Compound, Space group, System, Theory, Remark, Volume [Å³/atom]
AlB4N5, I-4m2, -0.75% biaxial strain in the (001) plane, PET-OMAD-S (machine-learned potential), -, 6.6
LuSeH, P-6m2, -, r2SCAN, -, 15.5
Pt₂Ru₄NbTa, I4/mmm, -, r2SCAN, -, 14.8
Cu₂TeF₆, P3̄1m, -, SevenNet-l3i5+D3(BJ) (machine-learned potential), -, 13.8
MgAg2SiS4, Pmn21, -, PBEsol, -, 21.0
Al₃ZnCa₂, R3̄m, -, MACE-MPA-0 (machine-learned potential), -, 20.8
Ga₄Mn, Pnnm, -, HSE06, not the ground state; doubtful, 19.2
InHgMoF₆, P312, -, LDA, doubtful: it relaxed to a cell whose proportions differ from the given one's by over 8%, 17.8